| Compound | Space group | Case | Functional | Result |
|---|---|---|---|---|
| orthorhombic Mo2CoB2 | Immm, #71 | +0.5% biaxial strain in the (001) plane | r2SCAN | cell volume per atom 10.2 Å³/atom |
| Ta2Au | P4/nmm | - | r2SCAN | cell volume per atom 17.7 Å³/atom |
| cubic PbZn3Se4 | P-43m, #215 | - | optB88-vdW | formation energy from the elements -0.55 eV per atom |
| monoclinic GaB4As5 | Cm, #8 | - | AM05 | hole eff. mass (directional harmonic avg.) 0.237 m_0 |